reactant complex of the gas-phase protolysis Pt(CH3)2(cod) + HCl → Pt(CH3)(cod)Cl + CH4, singlet; cod: 1,5-cyclooctadiene by ωB97X-D3(BJ) => entropy minus the summed entropies of the isolated reactants, all at 1 bar and 298 K -125.6 J/(mol K), Hirshfeld charge of the first reactant fragment 0.07 e
RuF4···SiH3F product complex formed by gas-phase abstraction from RuF5 by SiH3, quintet by ωB97X-D3(BJ) => entropy minus the summed entropies of the isolated reactants, all at 1 bar and 298 K -117.0 J/(mol K), Hirshfeld charge of the first reactant fragment -0.27 e, net spin population on the first reactant fragment 3.99